Calculated properties

Compound & Symmetry & Functional & Result \\
\hline
NbW$_{4}$Ge$_{2}$Si$_{8}$ & I4/mmm, No. 139 & PBEsol & magnetic moment 0.0 Bohr magnetons per atom \\
CsCl-type VRu & - & r2SCAN & DOS at E$_{F}$ 0.974 per eV per atom \\